First-principles data

DFT (r2SCAN) run on SiC in P63mc, In on Si's site at the Si core of the Frank partial of vacancy type, 4H polytype, Burgers vector 1/4[0001], line along ⟨11-20⟩, fault plane (0001), lowest core structure found, one defect per 12.3 Å of line finished: nearest-neighbor distance of In at the dislocation core, charge state 0 = 2.16 Å, Löwdin Q(In), core site, charge state 0 = 0.68 e, separation between the most favourable binding site and the centre of the dislocation core in charge state 0 = 2.1 Å, excess Voronoi volume of its most stable site in the clean dislocation core, for charge state 0 = 13.7 %